crystal; case; method; remark; XPS chemical shift ΔEb of the Zn 2p level relative to its mean in the defect-free film [eV]
low-density amorphous InGaZnO₄ (5.24 g/cm³); "Zn atom (neighbours O at 1.92, 1.92, 2.04 and 2.22 Å; nearest metal Zn at 2.95 Å), quenched, defect-free, sample ID 2"; HSE06 ΔSCF on r2SCAN geometries; "not checked against measurements; a learned potential made the glass"; 0.11